DFT results

1. monoclinic SnGeSe₂ (space group #5): r²SCAN E − E(C2/m ordering) -15.34 meV atom⁻¹
2. monoclinic HfTiSe₄ (space group #5): r2SCAN+D3(BJ) E − E(C2/m ordering) 0.014 meV atom⁻¹